Computed values

We ran PBEsol on L12 Zn<sub>3</sub>Nb and found that its G-modulus is 83 GPa and its Young's modulus E is 207 GPa.
When IrCd7In16Ge8As32 (Fmm2) is calculated with r2SCAN+rVV10, the G-modulus is 29 GPa and the Young's modulus E is 74 GPa.
We ran r2SCAN on orthorhombic cesium ruthenate (Cs<sub>2</sub>RuO<sub>4</sub>) (Pnma) and found that its G-modulus is 10 GPa and its Young's modulus E is 26 GPa.
When monoclinic intermetallic Ca<sub>2</sub>Cu<sub>7</sub>Al<sub>3</sub> (P2/m) is calculated with r2SCAN, the G-modulus is 47 GPa and the Young's modulus E is 122 GPa.